{"compound": "the reaction Al(C2H5)2* + ZrCpCl3* → Al(C2H5)2Cl* + ZrCpCl2* on Al-terminated D023-ZrAl3(110)", "method": "harmonic transition-state theory on optB88-vdW//rev-vdW-DF2", "remark": "the same calculation in rev-vdW-DF2 missed its lab check on barriers; a reactant or product has no intact minimum; further bonds break past the saddle", "log10 kb (s⁻¹ per site, unit coverages) at 300 °C": 5.3}
{"compound": "reaction Ru(CH2CHCHCH2)(PhEt)* → Ru(CH2CHCHCH)(PhEt)* + H* on Ru(10-11)", "system": "PhEt: ethylbenzene", "method": "harmonic transition-state theory on r²SCAN+rVV10//rev-vdW-DF2", "remark": "the same calculation in rev-vdW-DF2 missed its lab check on barriers", "log10 kb (s⁻¹ per site, unit coverages) at 300 °C": 9.2}
{"compound": "dissociation of adsorbed Si₂H₆ into adsorbed SiH₃SiH₂ and H on I-covered, Si-terminated tetragonal MoSi₂(112) (5.6 I nm⁻²)", "system": "surface cell area 1.24 nm²", "method": "harmonic transition-state theory on r²SCAN+rVV10//rev-vdW-DF2", "remark": "the same calculation in rev-vdW-DF2 missed its lab check on clean surfaces' barriers; the surface itself rearranges; the layer rearranges into a higher form than its reference, and a lower one may exist; the barrier may be far too high, as the path may not begin at the reactant's lowest pose; the search may have missed a lower arrangement of the layer", "log10 kb (s⁻¹ per site, unit coverages) at 300 °C": 3.8}
{"compound": "AlH(CH₃)₂(ads) → Al(CH₃)₂(ads) + H(ads) on Al-terminated Al₃Ti(110), N(CH₃)₂-precovered at 3.6 nm⁻²", "system": "surface cell area 1.4 nm²", "method": "harmonic transition-state theory on optB88-vdW//rev-vdW-DF2", "remark": "the same calculation in rev-vdW-DF2 missed its lab check on clean surfaces' barriers; the layer rearranges into a higher form than its reference, and a lower one may exist; an adsorbed state may be short-lived; only an estimate, as no saddle converged", "log10 kb (s⁻¹ per site, unit coverages) at 300 °C": 11.8}
{"compound": "the reaction SiClCH2CHCH2* → SiCH2CHCH2* + Cl* on Co/Si-terminated CoSi2(110)", "method": "harmonic transition-state theory on optB88-vdW//rev-vdW-DF2", "remark": "the same calculation in rev-vdW-DF2 missed its lab check on barriers", "log10 kb (s⁻¹ per site, unit coverages) at 300 °C": 9.4}
{"compound": "ligand-dissociation step Mo(cyclo[CCHCHCHCH])(CO)₂(NO)* ⟶ Mo(CO)₂(NO)* + cyclo[CCHCHCHCH]* at the Mo(321) surface", "method": "harmonic transition-state theory on RPBE//rev-vdW-DF2", "log10 kb (s⁻¹ per site, unit coverages) at 300 °C": -3.2}
{"compound": "decomposition of NH₃* to NH₂* + H* over Al/Ni-terminated NiAl(110) in the presence of coadsorbed NH (6.4 nm⁻²)", "system": "surface cell area 0.94 nm²", "method": "harmonic transition-state theory on rev-vdW-DF2", "remark": "this method missed its lab check on clean surfaces' barriers", "log10 kb (s⁻¹ per site, unit coverages) at 300 °C": 3.8, "log10 of the reactive sticking coefficient at 300 °C, neglecting site blocking by the layer": -4.9}
{"compound": "reaction Si2H6* → 2 SiH3* on Co/Si-terminated CoSi(100) precovered with 2.6 acac per nm²", "system": "1.56 nm² cell, acac: acetylacetonate", "method": "harmonic transition-state theory on RPBE//rev-vdW-DF2", "remark": "the barrier may be too high, as the path starts above the reactants' lowest state", "log10 kb (s⁻¹ per site, unit coverages) at 300 °C": 8.0, "log10 of the reactive sticking coefficient at 300 °C, neglecting site blocking by the layer": -13.6}
{"compound": "reaction Hf(CH3)2Cp2* → Hf(CH3)Cp2* + CH3* on Hf/N-terminated HfN(100)", "method": "harmonic transition-state theory on rev-vdW-DF2", "remark": "this method missed its lab check on barriers", "log10 kb (s⁻¹ per site, unit coverages) at 300 °C": -0.9, "log10 of the reactive sticking coefficient at 300 °C": -2.7}
{"compound": "loss of one F atom from adsorbed Al(CH₃)F to the Pt(111) surface, leaving Al(CH₃)* and F*", "method": "harmonic transition-state theory on RPBE//rev-vdW-DF2", "log10 kb (s⁻¹ per site, unit coverages) at 300 °C": 11.5}
{"compound": "the reaction NH3* → NH2* + H* on Rh(111) precovered with 11.9 F per nm²", "system": "1.01 nm² cell", "method": "harmonic transition-state theory on rev-vdW-DF2", "remark": "this method missed its lab check on clean surfaces' barriers; the layer rearranges into a higher form than its reference, and a lower one may exist", "log10 kb (s⁻¹ per site, unit coverages) at 300 °C": 9.7}
{"compound": "the reaction Ir(CH2CHCH2)(CH2CCH2)* → Ir(CH2CHCH2)* + CH2CCH2* on Si-terminated IrSi(011) (axes b < a < c) precovered with 15.3 Si per nm²", "system": "1.57 nm² cell", "method": "harmonic transition-state theory on r²SCAN+rVV10//rev-vdW-DF2", "remark": "the same calculation in rev-vdW-DF2 missed its lab check on clean surfaces' barriers; the surface itself rearranges; an adsorbed state may be short-lived; the saddle has no imaginary mode on a rigid slab; the layer is metastable; the saddle is mainly another motion than the bond's breaking", "log10 kb (s⁻¹ per site, unit coverages) at 300 °C": -15.5}
{"compound": "surface Al(CH₃)₃ splitting into Al(CH₃)₂ and CH₃, all adsorbed, on Al-terminated θ-CuAl₂(001) precovered with 2.2 hfac per nm²", "system": "1.83 nm² cell, hfac: hexafluoroacetylacetonate", "method": "harmonic transition-state theory on rev-vdW-DF2", "remark": "this method missed its lab check on clean surfaces' barriers; the layer rearranges into a lower form than its reference; the surface itself rearranges; the layer has a lower arrangement that the search missed; counts from the reactant's rearranged layer; the search may have missed a lower arrangement of the layer", "log10 kb (s⁻¹ per site, unit coverages) at 300 °C": 3.4}
{"compound": "the reaction Si2H6* → SiH3SiH2* + H* on Ni-terminated δ-Ni2Si(100) (axes b < a < c) precovered with 5.7 Cl per nm²", "system": "1.05 nm² cell", "method": "harmonic transition-state theory on RPBE//rev-vdW-DF2", "remark": "the layer rearranges into a higher form than its reference, and a lower one may exist; an adsorbate has partly split; the barrier may be too high, as the path starts above the reactants' lowest state; the saddle has no imaginary mode on a rigid slab", "log10 kb (s⁻¹ per site, unit coverages) at 300 °C": 6.2}
{"compound": "dissociation of adsorbed SiBrI₃ into adsorbed SiBrI₂ and I on Si/Ti-terminated C54 TiSi₂(131) (a < b < c setting)", "method": "harmonic transition-state theory on rev-vdW-DF2", "remark": "this method missed its lab check on barriers; it probably has a faster way to split; an earlier saddle may be higher; a reactant or product has no intact minimum; further bonds break past the saddle", "log10 kb (s⁻¹ per site, unit coverages) at 300 °C": 3.3}
{"compound": "step N₂H₄* + F* → NH₂NH* + HF* on Ir(211) with a preadsorbed F coverage of 12.8 nm⁻²", "system": "surface cell area 1.09 nm²", "method": "harmonic transition-state theory on r²SCAN+rVV10//rev-vdW-DF2", "remark": "the same calculation in rev-vdW-DF2 missed its lab check on clean surfaces' barriers; the layer rearranges into a higher form than its reference, and a lower one may exist; an adsorbed state may be short-lived", "log10 kb (s⁻¹ per site, unit coverages) at 300 °C": 7.1}
{"compound": "reaction SiH₃CH₃* → SiH₂CH₃* + H* on Ru/Si-terminated CsCl-type RuSi(110) with 3.1 PF₃ per nm² preadsorbed", "system": "surface cell area 0.97 nm²", "method": "harmonic transition-state theory on r²SCAN+rVV10//rev-vdW-DF2", "remark": "the same calculation in rev-vdW-DF2 missed its lab check on clean surfaces' barriers", "log10 kb (s⁻¹ per site, unit coverages) at 300 °C": 9.1, "log10 of the reactive sticking coefficient at 300 °C, neglecting site blocking by the layer": 0.0}
{"compound": "NiCl₂* dissociation to NiCl* and Cl* on the Ni/Si-terminated NiSi(111) surface with 2.6 preadsorbed Si atoms per nm²", "system": "surface cell area 1.16 nm²", "method": "harmonic transition-state theory on rev-vdW-DF2", "remark": "this method missed its lab check on clean surfaces' barriers", "log10 kb (s⁻¹ per site, unit coverages) at 300 °C": 5.4, "log10 of the reactive sticking coefficient at 300 °C": 0.0}
{"compound": "SiH₄* → SiH₃* + H* on I-precovered, Si-terminated Mo₃Si(110) (6.7 I/nm²)", "system": "surface cell area 1.35 nm²", "method": "harmonic transition-state theory on rev-vdW-DF2", "remark": "this method missed its lab check on clean surfaces' barriers; the layer rearranges into a higher form than its reference, and a lower one may exist", "log10 kb (s⁻¹ per site, unit coverages) at 300 °C": 9.1, "log10 of the reactive sticking coefficient at 300 °C, neglecting site blocking by the layer": -8.6}
{"compound": "the reaction SiH3Cl* → SiH3* + Cl* on Si-terminated TaSi2(10-12) precovered with 3.9 N(CH3)2 per nm²", "system": "1.53 nm² cell", "method": "harmonic transition-state theory on r²SCAN+rVV10//rev-vdW-DF2", "remark": "the same calculation in rev-vdW-DF2 missed its lab check on clean surfaces' barriers; the surface itself rearranges; the layer rearranges into a higher form than its reference, and a lower one may exist", "log10 kb (s⁻¹ per site, unit coverages) at 300 °C": -2.1}
{"compound": "loss of one H atom from adsorbed W(CH₃)₆ to the W(110) surface, leaving W(CH₂)(CH₃)₅* and H*", "method": "harmonic transition-state theory on RPBE//rev-vdW-DF2", "log10 kb (s⁻¹ per site, unit coverages) at 300 °C": -7.2}
{"compound": "SiH₄* → SiH₃* + H* on Si-terminated PtSi(011) (b < a < c) with 15.8 Si nm⁻² preadsorbed", "system": "surface cell area 1.58 nm²", "method": "harmonic transition-state theory on rev-vdW-DF2", "remark": "this method missed its lab check on clean surfaces' barriers; the surface itself rearranges; the layer rearranges into a lower form than its reference; an adsorbed state may be short-lived; the search may have missed a lower arrangement of the layer", "log10 kb (s⁻¹ per site, unit coverages) at 300 °C": -3.0}
{"compound": "bond-breaking step that turns adsorbed CNH₂ into adsorbed CNH plus hydrogen adatom on Si/Ti-terminated Ti₅Si₃(0001)", "method": "harmonic transition-state theory on rev-vdW-DF2", "remark": "this method missed its lab check on barriers; the program warned about an electronic state; an adsorbed atom has sunk below the surface; the barrier may be too low, as DFT didn't follow the whole path", "log10 kb (s⁻¹ per site, unit coverages) at 300 °C": -8.7}
{"compound": "the reaction Rh(CO)2* → Rh(CO)* + CO* on Al/Rh-terminated RhAl(110) precovered with 11.9 Al per nm²", "system": "1.01 nm² cell", "method": "harmonic transition-state theory on r²SCAN+rVV10//rev-vdW-DF2", "remark": "the same calculation in rev-vdW-DF2 missed its lab check on clean surfaces' barriers; the surface itself rearranges; the barrier may be too high, as the path starts above the reactants' lowest state", "log10 kb (s⁻¹ per site, unit coverages) at 300 °C": 2.6}
{"compound": "decomposition of adsorbed Al(acac)(N(CH₃)₂)2 to adsorbed Al(acac)(N(CH₃)₂) and adsorbed N(CH₃)₂ on the Al/Ru-terminated (110) surface of RuAl", "system": "acac: acetylacetonate", "method": "harmonic transition-state theory on RPBE//rev-vdW-DF2", "log10 kb (s⁻¹ per site, unit coverages) at 300 °C": -2.2, "log10 of the reactive sticking coefficient at 300 °C": -18.2}
{"compound": "surface reaction Si₂H₆(ads) → 2 SiH₃(ads) on Si-terminated NbSi₂(101̄2) with 7.8 CH₃O per nm² coadsorbed", "system": "surface cell area 1.53 nm²", "method": "harmonic transition-state theory on rev-vdW-DF2", "remark": "this method missed its lab check on clean surfaces' barriers; the surface itself rearranges; the layer rearranges into a higher form than its reference, and a lower one may exist; the barrier may be too low, as DFT didn't follow the whole path", "log10 kb (s⁻¹ per site, unit coverages) at 300 °C": -8.5}